DFT results

Sr2Au3AlGa4 (space group No. 115); r2SCAN; calculated Eg: 0.00 eV
SnGeSe (space group No. 129); HSE06; calculated Eg: 0.00 eV
Sc4SiGeO10 (space group No. 119), shear strain of +3% between the [110] and [001] directions; RS-DDH; calculated Eg: 5.41 eV
KLi2Ag3O6 (space group No. 12); r2SCAN; calculated Eg: 0.79 eV
Ba3Ge4 (space group No. 71); r2SCAN; calculated Eg: 0.00 eV
Ti2VMoSe8 (space group No. 8); r2SCAN+rVV10; calculated Eg: 0.00 eV
TiCoC2 (space group No. 129); r2SCAN; calculated Eg: 0.00 eV
Cd2ZnGe2O7 (space group No. 113); HSE06; calculated Eg: 2.97 eV
Pb4SSe2Te (space group P4mm); HSE06; calculated Eg: 0.59 eV
PbSi5 (space group No. 42), uniaxial strain ε = -2% along [100]; r2SCAN; calculated Eg: 0.00 eV
Pb6S5Se (space group No. 12), +1.6% strain along the [100] axis, no transverse cell relaxation; HSE06; calculated Eg: 0.84 eV
Ba2Ca2ZnCd (space group No. 38); HSE06; calculated Eg: 0.00 eV